hexagonal close-packed iridium, substitutional Au impurity (Au(Ir)), 1/36 substitution
functional: r2SCAN
density of states within about 0.4 eV of the Fermi level: 1.130 states/eV per atom

monoclinic Zr2TiSe6 (C2/m), substitutional Ta impurity at the Zr site (Ta(Zr)), 1/6 substitution
functional: rev-vdW-DF2
density of states within about 0.4 eV of the Fermi level: 0.336 states/eV per atom